DFT results

double perovskite Ba2YBiO6(100) surface, top layer YBiO4, then Ba2O2, from the bulk band edges by r²SCAN => ionisation energy 5.31 eV
tetragonal Ba2YCu3O6(102) surface, top layer O, then CuO (out of CuO2) and Ba, from the bulk band edges by r²SCAN => ionisation energy 4.07 eV
KCuO2 (potassium cuprate(III)) (Cmcm, no. 63), (100) surface, top layer KCuO2, then KCuO2, from the bulk band edges by HSE => ionisation energy 5.58 eV
YMoN3(010) surface (C2/c, no. 15), top layer 2 N, then Y, from the bulk band edges by r²SCAN => ionisation energy 6.25 eV
LiGe2N3(110) surface (Cmc21, no. 36), top layer LiGeN, then N, from the bulk band edges by HSE => ionisation energy 6.52 eV
perovskite GdVO3(100) surface, top layer 2 O, then Gd, from the bulk band edges by r²SCAN+U => ionisation energy 4.10 eV
Na3As (trisodium arsenide) (P63/mmc, no. 194), (10-11) surface, top layer Na, then 2 Na, from the bulk band edges by r²SCAN => ionisation energy 2.72 eV
Ge3N4 (trigermanium tetranitride) (I-43d, no. 220), (310) surface, top layer Ge, then 2 Ge, from the bulk band edges by r²SCAN => ionisation energy 5.76 eV